First-principles data

When YOBr/PtSe2 bilayer is calculated with HSE06 with r2SCAN's spin-orbit shift, the calculated band gap Eg of PtSe2 is 1.74 eV and the calculated band gap Eg of YOBr is 5.89 eV.
We ran HSE06 with r2SCAN's spin-orbit shift on MoS2/W0.75Mo0.25S2 bilayer and found that its calculated band gap Eg of W0.75Mo0.25S2 is 2.05 eV and its calculated band gap Eg of MoS2 is 2.07 eV.